{"compound": "Tl2(SH)Cl", "space_group": "P21/m", "method": "r2SCAN+rVV10", "VB1–VB2 splitting [eV]": 0.24}
{"compound": "Fr2NaBi", "space_group": "#194", "method": "r2SCAN+rVV10", "VB1–VB2 splitting [eV]": 0.00}